formula & space group & case & method & calculated band gap [eV] & experiment \\
\hline
Be$_{3}$Zn$_{2}$CdSe$_{3}$Te$_{3}$ & No. 157 & - & evGW@r2SCAN & 2.9 & - \\
GaSb(100) & No. 119 & 8.2 Å slab & HSE06 & 0.0 & bulk GaSb (zincblende, F-43m): band gap = 0.75 eV (300 K, direct) \\
NaCoNi2O6 & C2/m & - & HSE06 & 2.9 & - \\
Sc4Pt2AgZn & R-3m & (11-20) surface, 9.3 Å film & HISS & 0.0 & - \\
IrSF & No. 156 & 2D sheet, 4-layer stack & rev-vdW-DF2 & 0.0 & - \\
Y3CBi & P4/mbm & (100) surface, 10.3 Å film & r²SCAN & 0.0 & - \\
Au4Al & I4/m & - & r2SCAN+SOC & 0.0 & Au4Al (P213): band gap = 0 eV (a metal, no gap) \\
CrAlF$_{6}$(11$\bar{2}$0) & No. 148 & 7.4 Å slab & r2SCAN+rVV10 & 2.1 & - \\